Computed values

When a neutral F vacancy in NaF (rock-salt, charge 0, unpaired electrons: 1) is calculated with CCSD(T) embedded in RPA+ (remark: not checked against measurements), the formation energy (against half a free F2 molecule) is 7.17 eV.
When the neutral point defect Vac<sub>Cl</sub> in rock-salt RbCl (q = 0, unpaired electrons: 1) is calculated with RPA+ on r2SCAN's orbitals (remark: this method missed its lab check), the formation energy (against half a free Cl2 molecule) is 4.86 eV.
We ran RPA+ on HSE06's orbitals on fluorine Frenkel disorder (per pair) in fluorite-type CaF<sub>2</sub> and found that its formation energy (far apart and fully charged) is 2.65 eV.
We ran r²SCAN on the neutral point defect Vac<sub>Br</sub> in rock-salt KBr (q = 0, unpaired electrons: 1) (remark: this method missed its lab check) and found that its formation energy (against half a free Br2 molecule) is 4.54 eV.